Calculated properties

| Crystal | Space group | Theory | Energy of mixing from ZnGeAs2 and ZnGeP2 in the I-42d structure [meV/atom] |
|---|---|---|---|
| ZnGeAsP | No. 24 | BLYP | 8.086 |